Computed values

A V_Y⁰ center in Be₂YN₂Br in #187 (24-atom host supercell, chemical potentials taken from the elemental phases) was studied in DFT (PBEsol) (remark: doubtful: it includes the strain energy of another functional's geometry), where its formation energy equals 4.59 eV. A V_Se⁰ center (next to 3 Sb) in BiSb₃Se₃Te₃ in #8 (30-atom host supercell, chemical potentials taken from the elemental phases) was studied in rev-vdW-DF2, where its formation energy equals 1.73 eV. A neutral S-on-V antisite in a sheet of VS2 (36-atom cell, V-rich) was studied in SevenNet-l3i5 (machine-learned potential), where its formation energy equals 6.42 eV. Within r2SCAN+D3(BJ), a Sb_As⁰ center (site 5 of 7) in SbAs₇ in #6 (antimony-rich, 64 atoms/cell) (remark: doubtful: it includes the strain energy of another functional's geometry) is found to have a formation energy of 0.22 eV.